ordered AlAs₀.₅Sb₀.₅(010) slab (Pmc2₁), thickness t = 14.4 Å
functional: HSE06
calculated smallest direct gap: 1.278 eV

CdPb₄S₃Se₂(100) slab (I4mm), thickness t = 4.2 Å
functional: HSE06
calculated smallest direct gap: 2.505 eV

AgIn₂SbTe₂(110) slab (Cmc2₁), thickness t = 13.7 Å
functional: HISS
calculated smallest direct gap: 1.167 eV

ordered Mg₀.₂₅Hg₀.₇₅Te(11-20) slab (R3m), thickness t = 4.6 Å
functional: HSE06
calculated smallest direct gap: 2.273 eV

GeHgRb₂Se₄, (001)-oriented film, thickness ≈ 14 Å, indices referred to the ordered cell, Te substituted for the outermost Se
functional: PBEsol
remark: doubtful: the cells may differ in a second way, such as a distortion that only some of them made, so their differences needn't come from the stated change
calculated smallest direct gap: 0.845 eV

AgAs₂Rb₅ (R-3m)
functional: HSE06
calculated smallest direct gap: 1.298 eV
hole mass (harmonic mean over directions): 1.220 m_e

CdCsInP₂ (C2/m)
functional: TASK
calculated smallest direct gap: 1.690 eV

HgS₂SeZn₂ (P3m1)
functional: PBEsol
calculated smallest direct gap: 0.535 eV

barium oxide(10-10) slab (P6₃/mmc), thickness t = 11.7 Å
functional: HSE06
calculated smallest direct gap: 2.764 eV
experimental value: bulk BaO (NaCl type, Fm-3m): smallest direct gap = 3.98 eV (single crystal, 2 K, direct gap at X point)

Hg₃Se₄Sn (I-42m)
functional: WC
calculated smallest direct gap: 1.275 eV

BaLi₂SiTe₄ (I-42m)
functional: r2SCAN
calculated smallest direct gap: 1.067 eV

HIOSr(11-20) slab (P6₃mc), thickness t = 8.4 Å
functional: r2SCAN
calculated smallest direct gap: 4.404 eV